Calculated properties

the gas-phase dissociation SiH3SiH⁺ → Si(SiH3) + H⁺ was studied in ωB97M-V//ωB97X-D3(BJ) (remark: not checked against measurements), where its dissociation energy (T = 0 K) equals 8.44 eV.

the gas-phase dissociation Zr(OiPr)3⁺ → Zr(OiPr)2 + OiPr⁺ (rearranged) was studied in ωB97M-V//ωB97X-D3(BJ) (remark: not checked against measurements; a ground state's spin is unsure; spin-contaminated), where its dissociation energy (T = 0 K) equals 5.13 eV.

Within ωB97M-V//ωB97X-D3(BJ), the gas-phase dissociation ZrCl3(OiPr)⁺ → ZrCl3⁺ + OiPr (remark: not checked against measurements) is found to have a dissociation energy (T = 0 K) of 2.86 eV.

the gas-phase dissociation TiH2F2⁺ (rearranged) → TiH2F⁺ (rearranged) + F was studied in ωB97M-V//ωB97X-D3(BJ) (remark: not checked against measurements; unsure, as CCSD(T) disagrees), where its dissociation energy (T = 0 K) equals 5.42 eV.